Computed values

RPBE gives Sc2O(001) surface (space group I41/amd, no. 141) an adsorption energy of C by RPBE of -0.47 eV.

r2SCAN+rVV10 gives C6ON4 (space group P21/c) a bulk modulus of 9 GPa.

r2SCAN+rVV10 gives orthorhombic chromium(III) vanadate(112) surface (space group Cmcm, no. 63) (remark: about 0.9 eV less on a face of like energy) a semilocal electron affinity of 5.04 eV and a semilocal ionisation energy of 7.01 eV.

r2SCAN gives Y2Ba3O6 (space group I4/mmm, no. 139) a depth of the self-trapped hole's level of 1.38 eV and a hole self-trapping energy of 0.438 eV.